Computed values

formula	space group	system	theory	plasma energy of the free electrons [eV]
Ca3 Cd4 Mg1 Pd2	P4/mbm, No. 127	wavelength: 633, thickness: 10	PBEsol, from the optical spectrum	3.80